1. trigonal SrInP (P3m1), substitutional thallium impurity at the indium site (Tl(In)), 1 in 9: PBEsol+D3 substitution energy 0.17 eV
2. trigonal Nb3V8Al (P3m1), substitutional tungsten impurity at the vanadium site (W(V)) (site 2 of 4), 1 in 24: DFT-HSE06 substitution energy 0.12 eV
3. rhombohedral Sc4Ru2ZnGa (R-3m), substitutional tin impurity at the zinc site (Sn(Zn)), 1 in 4: DFT-HSE06 (remark: doubtful: it includes the strain energy of another functional's geometry) substitution energy -0.18 eV
4. triclinic ordered In0.25Ga0.75P0.25Sb0.75 (P1), substitutional arsenic impurity at the antimony site (As(Sb)) (next to 3 Ga and 1 In), 1 in 12: PET-MAD-S 1.6 (machine-learned potential) substitution energy -0.46 eV
5. face-centered cubic Rh, substitutional gadolinium atom (Gd(Rh)), 1 in 27: DFT-HSE06 substitution energy -0.68 eV
6. La3Ru2Sn7 (P2/m), Pb substituting for Sn (site 3 of 4), 1 in 14: rMS-RPBEl (remark: doubtful: it includes the strain energy of another functional's geometry) substitution energy 0.63 eV
7. triclinic Nb2O5 (P-1), substitutional nickel impurity at the niobium site (Ni(Nb)), 1 in 8: SOGGA (remark: doubtful: it includes the strain energy of another functional's geometry) substitution energy 10.16 eV
8. cubic CaYRhPd (F-43m), substitutional lithium impurity at the palladium site (Li(Pd)), 1 in 8: DFT-PBEsol (remark: doubtful) substitution energy 1.15 eV
9. WP2 (C2/m), Ta substituting for W, 1 in 12: DFT-PBEsol substitution energy -0.69 eV
10. triclinic In4Al3P2As5 (P1), substitutional sulfur impurity at the arsenic site (S(As)) (site 2 of 5), 1 in 10: r²SCAN+D3(BJ)-ATM (remark: doubtful) substitution energy 0.15 eV
11. AlB2-type HfB2, substitutional tantalum impurity at the hafnium site (Ta(Hf)), 1 in 8: DFT-HSE06 substitution energy 0.97 eV
12. LaAuS2 (Pnnm), Te substituting for S, 1 in 16: DFT-PBEsol substitution energy 1.18 eV
13. hexagonal Ni3C (P6322), substitutional copper impurity at the nickel site (Cu(Ni)), 1 in 18: r²SCAN-L (remark: doubtful: it includes the strain energy of another functional's geometry) substitution energy 0.48 eV
14. hexagonal SrAuSi (P-6m2), substitutional gallium impurity at the silicon site (Ga(Si)), 1 in 8: MACE-MPA-0 (machine-learned potential) substitution energy -0.05 eV
15. ZrPtIn (F-43m), Ni substituting for Pt, 1 in 8: SevenNet-l3i5 (machine-learned potential) substitution energy 1.29 eV
16. LaRhNiSnSb (Cmme), Bi substituting for Sb, 1 in 6: DFT-r2SCAN substitution energy 0.98 eV
17. rhombohedral Co2AuSi4 (R-3m), substitutional gallium impurity at the silicon site (Ga(Si)) (10-fold site), 1 in 16: DFT-PBEsol substitution energy 0.86 eV
18. orthorhombic Sr2PtCu3Ge4 (C222), substitutional bismuth impurity at the germanium site (Bi(Ge)) (site 3 of 3), 1 in 12: r²SCAN+SOC (remark: doubtful: it includes the strain energy of another functional's geometry) substitution energy 0.32 eV
19. rhombohedral In6GaP3As4 (R3m), substitutional silicon impurity at the arsenic site (Si(As)) (site 4 of 4), 1 in 16: DFT-r2SCAN substitution energy 1.73 eV
20. ZrO2 (Pca21), Fe substituting for Zr, 1 in 8: DFT-r2SCAN substitution energy 8.17 eV
21. ZrZn3 (P63/mmc), Nb substituting for Zr, 1 in 6: DFT (LDA) (remark: doubtful: it includes the strain energy of another functional's geometry) substitution energy 0.92 eV
22. hexagonal Fe6BGe2 (P-62m), substitutional antimony impurity at the germanium site (Sb(Ge)), 1 in 6: r²SCAN+rVV10 (remark: doubtful: it includes the strain energy of another functional's geometry) substitution energy 1.37 eV
23. orthorhombic CrPd6Zn (Pmmm), substitutional nickel impurity at the palladium site (Ni(Pd)) (next to 2 Cr, 8 Pd and 2 Zn), 1 in 24: DFT-HSE06 (remark: doubtful) substitution energy -0.38 eV
24. 4Hb-TaS2, substitutional gold impurity at the tantalum site (Au(Ta)) (site 1 of 2), 1 in 12: rVV10 substitution energy 4.34 eV